Simulation summary

Formula	Symmetry	Theory	Formation energy [eV/atom]
Mn2NiPd8	C2/m, no. 12	DFT (r2SCAN)	-0.23
Y2Al3Sn	Pmm2, no. 25	DFT (r2SCAN)	-0.52
Ba7Ir(BO3)6	R-3, no. 148	DFT (r2SCAN)	-2.80
CsAuPSeS2	C2/m, no. 12	r2SCAN+rVV10	-0.68
Rb2WI2Br4	I4/mmm, no. 139	r2SCAN+U+rVV10	-1.15
Hg2GeS	R3m, no. 160	r2SCAN+rVV10	-0.08
PdClF3	P1, no. 1	r2SCAN+rVV10	-1.16
La2CeCuS5	Cmc21	DFT (r2SCAN)	-2.11
Ti3Fe8Si	R3m, no. 160	DFT (r2SCAN)	-0.17
YNi3Ga2	P6/mmm, no. 191	DFT (r2SCAN)	-0.55
PtInSb	P4/nmm, no. 129	DFT (r2SCAN)	-0.43
tin ditelluride (SnTe2)	I4/mmm, no. 139	r2SCAN+rVV10	-0.12
HfGa2Al	I4/mmm, no. 139	DFT (r2SCAN)	-0.37
MnPd6In	I4mm, no. 107	DFT (r2SCAN)	-0.42
CaCo2Si2	P4/nmm, no. 129	DFT (r2SCAN)	-0.45
MoMn4Ir	F-43m, no. 216	DFT (r2SCAN)	0.04
BaCa2Pd2	C2/m, no. 12	DFT (r2SCAN)	-0.51
ZrAg4Zn5	P4/mmm, no. 123	DFT (r2SCAN)	-0.09
Ba2Ag5Al5	Amm2, no. 38	DFT (r2SCAN)	-0.31
Sr4InSi	C2/c, no. 15	DFT (r2SCAN)	-0.39
K3Au5Tl	Imma, no. 74	DFT (r2SCAN)	-0.34
Ta3WTe2S6	Imm2, no. 44	r2SCAN+rVV10	-0.90
Ra2CuPoO6	I4/mmm, no. 139	DFT (r2SCAN)	-1.72
CsK2OsO4	I-4m2	DFT (r2SCAN)	-1.49